First-principles data

* CaNiRuGe2(100) surface (space group No. 119), 4.0 Å film: GGA-PBEsol work function 4.31 eV
* CdZn4Se2Te3(11-20) surface (space group No. 160), 4.2 Å film: r²SCAN computed band gap 2.77 eV
* Nb5Al (space group No. 65): r²SCAN+SOC (remark: doubtful: it includes the strain energy of another functional's geometry) formation energy -0.14 eV per atom
* Ta2VFe3(10-10) surface (space group No. 194), 8.4 Å film: r²SCAN (remark: doubtful) work function 4.39 eV
* NaHClBr (space group Cm), S substituting for Br, 1 in 9: DFT-LDA computed widest gap near the Fermi level 3.357 eV, computed gap between filled and empty levels 0.592 eV
* CaMgCu (space group No. 14), Li replacing Mg (Li_Mg), 1 in 8: r²SCAN+SOC density of states within about 0.4 eV of the Fermi level 0.524 states/eV per atom
* SrMg4Ge3 (space group No. 123), neutral Ge-site vacancy (V_Ge) (5-fold site), 32-atom cell, from the pure elements: r²SCAN+SOC (remark: doubtful: it includes the strain energy of another functional's geometry) formation energy 1.89 eV
* Mo2Se3Te (space group No. 160), neutral Se-site vacancy (V_Se) (site 3 of 3), 24-atom cell: r²SCAN+rVV10 mean outward shift of the defect site's first shell of neighbours -0.028 Å, largest shift of a host atom 0.035 Å